{"formula": "TiSc8N6", "sg": "R-3, no. 148", "case": "(2-1-16)-oriented surface", "xc": "DFT (r2SCAN)", "E_vac − E_F [eV]": 2.58}
{"formula": "Ag3Hg2In3Te8", "sg": "P-4", "case": "(110) surface", "xc": "r2SCAN+rVV10", "surface energy [J m-2]": 0.36}
{"formula": "Ga3Ba12O4", "sg": "Im-3, no. 204", "xc": "r2SCAN+rVV10", "formation enthalpy [eV per atom]": -1.34}
{"formula": "LaNiZn11", "sg": "C2/m", "xc": "DFT (r2SCAN)", "electron-phonon resistivity at 300 K [μΩ cm]": 24.6}
{"formula": "SnTe", "sg": "R3m", "measured": "SnTe (Fm-3m): thermal conductivity = 9.1 W/(m K) (300 K)", "xc": "Slack's formula on r2SCAN+rVV10's elastic constants", "lattice thermal conductivity at 300 K from the Slack model [W/mK]": 9.4}
{"formula": "CaNb6O16", "sg": "Amm2", "xc": "r2SCANh", "electronic dielectric constant": 5.28, "min. optical phonon freq. (Γ point) [cm⁻¹]": -175, "highest zone-centre phonon wavenumber with the longitudinal-optical (LO) correction [cm⁻¹]": 969}
{"formula": "ThCd3", "sg": "P63/mmc", "xc": "DFT (r2SCAN)", "bulk modulus [GPa]": 73}
{"formula": "Ba5Nb2O10", "sg": "Cmc21", "xc": "r2SCANh, of the electrons alone, at long wavelengths", "birefringence magnitude": 0.056, "refraction index": 1.974}